Computed values

DFT (r2SCAN) run on tetragonal WTaO4 (I-4m2, #119), 12 GPa, relaxed from I-4m2 finished: density of states within about 0.2 eV of the Fermi energy = 0.196 states/eV per atom
SevenNet-l3i5 (machine-learned potential) run on hexagonal Cu3S2Se (P-6m2, #187), biaxial ε_∥ = -4.5%, (0001) plane finished: V/N = 17.0 Å³ per atom
DFT-LDA run on tetragonal PZT 50/50 (Pb2ZrTiO6) (I4mm, #107), biaxial ε_∥ = -2.4%, (001) plane finished: hole effective mass m_h* harmonically averaged over directions = 0.478 mₑ
DFT (PBEsol) run on orthorhombic TaNb2CN2 (Immm, #71) finished: V/N = 10.7 Å³ per atom